Computed values

Sc₂ZrN₃ [P3̄m1], (101̄0) face, thickness t = 11.0 Å | hybrid DFT (HSE06) (remark: doubtful: it includes the strain energy of another functional's geometry) | E_surf: 2.78 J/m^2
Cd2HgSSe2 [Cmc21], (010) surface, 7.4 Å film | DFT-PBEsol | E_vac − E_CBM: 4.53 eV
Ni3In [P63/mmc], Cd substituting for In, 1 in 6 | HSEsol | mean density of states in a window of roughly ±0.4 eV centred on E_F: 0.377 states/eV per atom | spin polarization near E_F: -30.92 % | largest on-site spin moment: 0.698 μB
PtCu₂Al₂ [P3m1] | hybrid DFT (HSE06) | mean density of states in a window of roughly ±0.4 eV centred on E_F: 0.280 states/eV per atom